DFT results

Calculations on LiCu₂ in P6/mmm with GGA-PBEsol yield a density of states within about 0.2 eV of the Fermi level of 0.295 states/eV per atom.